transition-state theory on ωB97M-V//r²SCAN+rVV10 predicts that the reaction iPrOH → OiPr* + H* (by O-H scission; iPrOH = isopropanol) on amorphous HfO2 with 6.7 OH per nm² (1.19 nm² cell, gas at 10 Pa) (remark: r2SCAN+rVV10 missed its lab check on sticking probabilities; one patch of a glass that a learned potential made; with estimated vibrations) has a common logarithm of the forward reaction rate coefficient (per second, from the adsorbed state) at 250 °C of 7.0.

transition-state theory on rev-vdW-DF2//r²SCAN+rVV10 predicts that the reaction Ru(tmm)(CO)3 → C7H5O3Ru* + H* (by C-H scission; Ru(tmm)(CO)3 = tricarbonyl(trimethylenemethane)ruthenium) at a full inhibitor layer of butanethiol (bound by BuSH → C4H9S* + ½ H2; 5.7 per nm²) on clean (0001) facet of Ru (1.57 nm² slab cell, gas phase at 10 Pa) (remark: not checked against measurements; from a constrained structure, not a true saddle; the inhibitors move aside, over an unknown barrier; with estimated vibrations) has a common logarithm of the forward reaction rate coefficient (per second, from the adsorbed state) at 250 °C of -34.8.